binary-encounter-Bethe (BEB) theory on G0W0 levels//ωB97X-D3(BJ) predicts that gaseous Mo(NtBu)2Br (name: bromobis(tert-butylimido)molybdenum) (remark: not checked against measurements) has a total electron impact ionisation cross-section at 50 eV of 35.7 Å², a total electron impact ionisation cross-section at 70 eV of 37.4 Å², a total electron impact ionisation cross-section at 100 eV of 36.1 Å², a total electron impact ionisation cross-section at 200 eV of 28.3 Å², a total electron impact ionisation cross-section at 500 eV of 16.5 Å² and a total electron impact ionisation cross-section at 1000 eV of 9.95 Å².

r²SCAN+rVV10 predicts that Al$_{0.67}$Sc$_{0.33}$N:Zn,Hf (4.17 and 4.17 cat%, respectively), layered hexagonal structure with the layers fixed flat (cell and ions relaxed to zero stress, single Al$_{28}$Sc$_{16}$Hf$_2$Zn$_2$N$_{48}$ SQS cell) has a CN_eff(Zn) of 4.3, an average length of bonds to Zn of 2.099 angstrom, a CN_eff(N) of 4.5 and an average length of bonds to N of 2.026 angstrom.

r²SCAN+rVV10//rev-vdW-DF2 gives the reaction W(C$_2$H$_5$)Cl$_5$* + H* → WCl$_5$* + C$_2$H$_6$* on the W(110) surface (remark: the same calculation in rev-vdW-DF2 missed its lab check; only an estimate, as no saddle converged) an E$_{TS}$ − E$_{IS}$, with the reactants adsorbed separately as the initial state of 0.17 eV.

PBEsol gives randomly placed Sb atoms on Mo sites in Mo (space group Im-3m, no. 229) (N$_{defects}$/N$_{sites}$ = 3.0/100) a calculated density of 10.5 g/cm^3 and a (V − V$_{perfect}$)/V$_{perfect}$ at equal number of lattice sites (uncertainty ≥ 0.5 pp) of 0.8 %.

RPBE on rescaled r²SCAN geometries predicts that a free-standing 0.82 nm diameter [001] nanowire of HfSi2 (space group Cmcm) (12 atoms per repeat, as Hf4Si8, 300 K, current along the wire) (remark: not checked against measurements; functionals differ widely on its moments; another spin state competes) has a Sharvin conductance at a Fermi-level offset of -0.2 eV of 2.27 G₀, a Sharvin conductance at a Fermi-level offset of -0.1 eV of 3.19 G₀, a Sharvin conductance at a Fermi-level offset of +0.1 eV of 4.15 G₀ and a Sharvin conductance at a Fermi-level offset of +0.2 eV of 3.73 G₀.

RPBE ΔSCF on r²SCAN+rVV10 geometries predicts that a C atom (in C3CoNO4; bonded to O and Co, and to Ir of the surface) of reacted Co(CO)3(NO) (split into C2CoNO3 (on Ir) and CO (on Ir and O)) on Ir(111) with one fcc-bound O atom per four top-layer Ir atoms (2×2 periodicity) (adsorption density 0.98 nm⁻²) (remark: not checked against measurements; other products may be lower) has a C 1s CLS with the bare substrate's work function added, vs. gaseous Co(CO)$_3$(NO) (C site bonded to O and Co) of -2.51 eV.

r²SCAN gives the Mn-O pair (Mn on Cu's site and interstitial O) in CuAl$_2$ (space group I4/mcm, no. 140) (modelled in a 96-site supercell of the θ phase) (remark: not checked against measurements; the functionals find different magnetic states) a binding energy E$_b$ in the most energetically favorable arrangement identified (positive values indicate attraction) of 0.076 eV.

PBEsol ΔSCF on r²SCAN geometries predicts that calcium replacing aluminum next to carbon replacing aluminum in alpha-Al$_2$O$_3$ (charge 0, atom: Ca with 6 O at 2.06 to 2.32 Å and 1 C at 2.99 Å, part of the defect) (remark: such values missed their lab check, which had only other elements) has a Ca 2p BE shift referenced to the calcium-on-aluminum defect with charge -1 of 0.88 eV.